Calculated properties

Crystal; Space group; System; Theory; Remark; Result
WSrN3; C2/m; -; r2SCAN shifted to the HSE06 gap; -; "n (E ∥ b, λ = 589 nm) 2.60; n(589 nm) at 25° from c 2.60; 589 nm refractive index along an indicatrix axis inclined at 11° to a 3.58"
Au2YSb; R3m; 121Sb Mössbauer spectrum; DFT (r2SCAN); -; "chemical isomer shift of antimony with respect to InSb 0.36 mm/s; e²qQ for Sb 9.45 mm/s; electric field gradient Vzz at Sb -21.5 ×10²¹ V/m²; antimony electric field gradient (EFG) asymmetry parameter 0.00"
Rb2CmNb2O7; Cmcm; -; hybrid DFT (HSE06); -; calculated minimum direct energy gap 0.70 eV
Y3TbS6; P21/m; -; DFT (r2SCAN); 4f levels left out; "convex hull distance ΔE_hull 8 meV atom⁻¹; mass density 4.41 g/cc"